First-principles data

- sudovikovite (PtSe2): r2SCAN+D4 bulk modulus 42 GPa
- AlDy2S (space group Cmcm): DFT-r2SCAN shear modulus 42 GPa, Young's modulus 106 GPa
- AlAsCdSe(11-20) (space group R3m): DFT-r2SCAN (remark: on (11−20), next to Al and As) barrier to splitting adsorbed H2 in r2SCAN 1.02 eV, barrier to splitting gaseous H2 in r2SCAN 0.96 eV, energy of H2's fragments side by side in r2SCAN -0.36 eV, transition-state energy for splitting H2 in r2SCAN 0.96 eV
- O10Ra4Zr3(001) (space group I4/mmm): DFT-r2SCAN ionization energy 3.69 eV